* Ba2Ag3AlGe4 (space group P-4m2): r2SCAN imaginary part of the dielectric constant due to interband transitions at 3 eV 14, imaginary part of the dielectric constant due to interband transitions at 5 eV 6.3
* Sr3Rh4Sn4 (space group I-43m): r2SCAN imaginary part of the dielectric constant due to interband transitions at 3 eV 8.5, imaginary part of the dielectric constant due to interband transitions at 5 eV 6.4
* K2Tl2Te2Se (space group C2/m): r2SCAN+rVV10 imaginary part of the dielectric constant due to interband transitions at 0.5 eV 12, imaginary part of the dielectric constant due to interband transitions at 0.75 eV 11, imaginary part of the dielectric constant due to interband transitions at 1 eV 14, imaginary part of the dielectric constant due to interband transitions at 1.25 eV 15, imaginary part of the dielectric constant due to interband transitions at 1.5 eV 8.7, imaginary part of the dielectric constant due to interband transitions at 2 eV 3.7
* Ta5Mn (space group P4/mmm): r2SCAN imaginary part of the dielectric constant due to interband transitions at 3 eV 18, imaginary part of the dielectric constant due to interband transitions at 5 eV 14
* NiPdSb (space group P4/nmm): r2SCAN imaginary part of the dielectric constant due to interband transitions at 3 eV 12, imaginary part of the dielectric constant due to interband transitions at 5 eV 7.7
* Y2Sn3Sb (space group I41/amd): r2SCAN imaginary part of the dielectric constant due to interband transitions at 3 eV 15, imaginary part of the dielectric constant due to interband transitions at 5 eV 8.7
* Rb2Sc2Bi2S (space group I4/mmm): r2SCAN+rVV10 imaginary part of the dielectric constant due to interband transitions at 0.5 eV 4.0, imaginary part of the dielectric constant due to interband transitions at 0.75 eV 4.2, imaginary part of the dielectric constant due to interband transitions at 1 eV 4.7, imaginary part of the dielectric constant due to interband transitions at 1.25 eV 8.1, imaginary part of the dielectric constant due to interband transitions at 1.5 eV 9.1, imaginary part of the dielectric constant due to interband transitions at 2 eV 7.3
* SrAlSi (space group P-6m2): r2SCAN imaginary part of the dielectric constant due to interband transitions at 0.5 eV 2.9, imaginary part of the dielectric constant due to interband transitions at 0.75 eV 3.2, imaginary part of the dielectric constant due to interband transitions at 1 eV 18, imaginary part of the dielectric constant due to interband transitions at 1.25 eV 8.3, imaginary part of the dielectric constant due to interband transitions at 1.5 eV 5.2, imaginary part of the dielectric constant due to interband transitions at 2 eV 5.4
* MnNi3 (space group Pmmn): r2SCAN imaginary part of the dielectric constant due to interband transitions at 0.5 eV 49, imaginary part of the dielectric constant due to interband transitions at 0.75 eV 35, imaginary part of the dielectric constant due to interband transitions at 1 eV 37, imaginary part of the dielectric constant due to interband transitions at 1.25 eV 31, imaginary part of the dielectric constant due to interband transitions at 1.5 eV 30, imaginary part of the dielectric constant due to interband transitions at 2 eV 21
* Ti6ZnSb2 (space group P-62m): r2SCAN imaginary part of the dielectric constant due to interband transitions at 0.5 eV 49, imaginary part of the dielectric constant due to interband transitions at 0.75 eV 44, imaginary part of the dielectric constant due to interband transitions at 1 eV 33, imaginary part of the dielectric constant due to interband transitions at 1.25 eV 30, imaginary part of the dielectric constant due to interband transitions at 1.5 eV 25, imaginary part of the dielectric constant due to interband transitions at 2 eV 19
* Ca4Cu2Zn3 (space group C2/m): r2SCAN imaginary part of the dielectric constant due to interband transitions at 0.5 eV 96, imaginary part of the dielectric constant due to interband transitions at 0.75 eV 65, imaginary part of the dielectric constant due to interband transitions at 1 eV 37, imaginary part of the dielectric constant due to interband transitions at 1.25 eV 24, imaginary part of the dielectric constant due to interband transitions at 1.5 eV 16, imaginary part of the dielectric constant due to interband transitions at 2 eV 7.5
* LaCoAl (space group P21/c): r2SCAN imaginary part of the dielectric constant due to interband transitions at 0.5 eV 55, imaginary part of the dielectric constant due to interband transitions at 0.75 eV 36, imaginary part of the dielectric constant due to interband transitions at 1 eV 24, imaginary part of the dielectric constant due to interband transitions at 1.25 eV 21, imaginary part of the dielectric constant due to interband transitions at 1.5 eV 22, imaginary part of the dielectric constant due to interband transitions at 2 eV 19
* VW3Mo4 (space group Pmmm): r2SCAN imaginary part of the dielectric constant due to interband transitions at 3 eV 23, imaginary part of the dielectric constant due to interband transitions at 5 eV 23
* Mn3Fe (space group Pmmm): r2SCAN imaginary part of the dielectric constant due to interband transitions at 0.5 eV 34, imaginary part of the dielectric constant due to interband transitions at 0.75 eV 32, imaginary part of the dielectric constant due to interband transitions at 1 eV 30, imaginary part of the dielectric constant due to interband transitions at 1.25 eV 26, imaginary part of the dielectric constant due to interband transitions at 1.5 eV 27, imaginary part of the dielectric constant due to interband transitions at 2 eV 22
* HfTi2As2 (space group P4/mbm): r2SCAN imaginary part of the dielectric constant due to interband transitions at 0.5 eV 60, imaginary part of the dielectric constant due to interband transitions at 0.75 eV 47, imaginary part of the dielectric constant due to interband transitions at 1 eV 36, imaginary part of the dielectric constant due to interband transitions at 1.25 eV 33, imaginary part of the dielectric constant due to interband transitions at 1.5 eV 26, imaginary part of the dielectric constant due to interband transitions at 2 eV 20
* La3Zn2Ge (space group P-3m1): r2SCAN imaginary part of the dielectric constant due to interband transitions at 0.5 eV 27, imaginary part of the dielectric constant due to interband transitions at 0.75 eV 36, imaginary part of the dielectric constant due to interband transitions at 1 eV 31, imaginary part of the dielectric constant due to interband transitions at 1.25 eV 35, imaginary part of the dielectric constant due to interband transitions at 1.5 eV 32, imaginary part of the dielectric constant due to interband transitions at 2 eV 21
* MgNiZn11 (space group C2/m): r2SCAN imaginary part of the dielectric constant due to interband transitions at 0.5 eV 124, imaginary part of the dielectric constant due to interband transitions at 0.75 eV 92, imaginary part of the dielectric constant due to interband transitions at 1 eV 57, imaginary part of the dielectric constant due to interband transitions at 1.25 eV 41, imaginary part of the dielectric constant due to interband transitions at 1.5 eV 36, imaginary part of the dielectric constant due to interband transitions at 2 eV 25
* MgCu3P2 (space group C2/m): r2SCAN imaginary part of the dielectric constant due to interband transitions at 0.5 eV 20, imaginary part of the dielectric constant due to interband transitions at 0.75 eV 12, imaginary part of the dielectric constant due to interband transitions at 1 eV 12, imaginary part of the dielectric constant due to interband transitions at 1.25 eV 12, imaginary part of the dielectric constant due to interband transitions at 1.5 eV 12, imaginary part of the dielectric constant due to interband transitions at 2 eV 14
* Ni2Pt2Cu (space group Immm): r2SCAN imaginary part of the dielectric constant due to interband transitions at 3 eV 12, imaginary part of the dielectric constant due to interband transitions at 5 eV 5.4
* CuAg4Au5 (space group P4/mmm): r2SCAN imaginary part of the dielectric constant due to interband transitions at 0.5 eV 25, imaginary part of the dielectric constant due to interband transitions at 0.75 eV 10, imaginary part of the dielectric constant due to interband transitions at 1 eV 9.8, imaginary part of the dielectric constant due to interband transitions at 1.25 eV 6.4, imaginary part of the dielectric constant due to interband transitions at 1.5 eV 2.9, imaginary part of the dielectric constant due to interband transitions at 2 eV 2.3
* ScMgAl (space group P63/mmc): r2SCAN imaginary part of the dielectric constant due to interband transitions at 3 eV 14, imaginary part of the dielectric constant due to interband transitions at 5 eV 7.0
* SrNbO3 (space group Imma): r2SCAN imaginary part of the dielectric constant due to interband transitions at 3 eV 0.63, imaginary part of the dielectric constant due to interband transitions at 5 eV 1.2
* Sr2Ge2Si (space group C2/m): r2SCAN imaginary part of the dielectric constant due to interband transitions at 0.5 eV 25, imaginary part of the dielectric constant due to interband transitions at 0.75 eV 28, imaginary part of the dielectric constant due to interband transitions at 1 eV 23, imaginary part of the dielectric constant due to interband transitions at 1.25 eV 18, imaginary part of the dielectric constant due to interband transitions at 1.5 eV 11, imaginary part of the dielectric constant due to interband transitions at 2 eV 12
* Nb7Mo5 (space group Cmmm): r2SCAN imaginary part of the dielectric constant due to interband transitions at 3 eV 19, imaginary part of the dielectric constant due to interband transitions at 5 eV 20
* FrAuGa (space group Cmce): r2SCAN imaginary part of the dielectric constant due to interband transitions at 0.5 eV 19, imaginary part of the dielectric constant due to interband transitions at 0.75 eV 37, imaginary part of the dielectric constant due to interband transitions at 1 eV 22, imaginary part of the dielectric constant due to interband transitions at 1.25 eV 32, imaginary part of the dielectric constant due to interband transitions at 1.5 eV 14, imaginary part of the dielectric constant due to interband transitions at 2 eV 12
* MgAg2Zn2 (space group P4/mbm): r2SCAN imaginary part of the dielectric constant due to interband transitions at 0.5 eV 31, imaginary part of the dielectric constant due to interband transitions at 0.75 eV 27, imaginary part of the dielectric constant due to interband transitions at 1 eV 41, imaginary part of the dielectric constant due to interband transitions at 1.25 eV 44, imaginary part of the dielectric constant due to interband transitions at 1.5 eV 44, imaginary part of the dielectric constant due to interband transitions at 2 eV 32
* AgHf4S8 (space group R-3m): r2SCAN imaginary part of the dielectric constant due to interband transitions at 0.5 eV 0.63, imaginary part of the dielectric constant due to interband transitions at 0.75 eV 0.24, imaginary part of the dielectric constant due to interband transitions at 1 eV 0.07, imaginary part of the dielectric constant due to interband transitions at 1.25 eV 0.07, imaginary part of the dielectric constant due to interband transitions at 1.5 eV 0.12, imaginary part of the dielectric constant due to interband transitions at 2 eV 0.29
* CaY4Sb5 (space group Immm): r2SCAN+rVV10 imaginary part of the dielectric constant due to interband transitions at 0.5 eV 20, imaginary part of the dielectric constant due to interband transitions at 0.75 eV 14, imaginary part of the dielectric constant due to interband transitions at 1 eV 13, imaginary part of the dielectric constant due to interband transitions at 1.25 eV 14, imaginary part of the dielectric constant due to interband transitions at 1.5 eV 11, imaginary part of the dielectric constant due to interband transitions at 2 eV 7.8
* Zr6MnCu (space group I4/mmm): r2SCAN imaginary part of the dielectric constant due to interband transitions at 3 eV 14, imaginary part of the dielectric constant due to interband transitions at 5 eV 8.8
* La2Ir4AuSb3 (space group P-4m2): r2SCAN imaginary part of the dielectric constant due to interband transitions at 3 eV 12, imaginary part of the dielectric constant due to interband transitions at 5 eV 8.6
* YAuGa (space group Pnma): r2SCAN imaginary part of the dielectric constant due to interband transitions at 3 eV 10, imaginary part of the dielectric constant due to interband transitions at 5 eV 8.8
* Ba2Pd5Sb4 (space group Fmmm): r2SCAN+rVV10 imaginary part of the dielectric constant due to interband transitions at 0.5 eV 41, imaginary part of the dielectric constant due to interband transitions at 0.75 eV 35, imaginary part of the dielectric constant due to interband transitions at 1 eV 34, imaginary part of the dielectric constant due to interband transitions at 1.25 eV 25, imaginary part of the dielectric constant due to interband transitions at 1.5 eV 16, imaginary part of the dielectric constant due to interband transitions at 2 eV 13